a-SiO2 slab with 4.1 surface OH per nm², reaction C4H7O2* + H2O → nPrCOOH + OH* at a full inhibitor layer of butanoic acid (bound by nPrCOOH + OH* → C4H7O2* + H2O; 3.4 per nm²), A = 1.45 nm² per cell | r2SCAN+rVV10 (remark: this method missed its lab check on layers' densities and losses; one patch of a glass that a learned potential made; the slab has a lower form) | reaction energy from the separated reactants to the adsorbed products: -0.82 eV | reaction energy between isolated reactants and isolated products: 0.35 eV | reaction energy from the separated reactants to the separated products, with the surface annealed: 0.15 eV | product desorption energy: 1.18 eV